Simulation summary

* ordered Sb2Se1.5S1.5 (No. 31), ε_biax = -0.8% in the (010) plane: PBE+D3(BJ) cell volume per atom 24.8 Å³/atom
* CGeSnTi (No. 25), ε_biax = -0.5% in the (001) plane: PET-OMAD-S (machine-learned potential) cell volume per atom 19.0 Å³/atom
* Mn2O6TiZr (No. 146), ε_biax = +0.75% in the (0001) plane: DFT-LDA cell volume per atom 10.9 Å³/atom
* Na2PdAs2 (Cmcm): PET-OMat-S (machine-learned potential) cell volume per atom 23.3 Å³/atom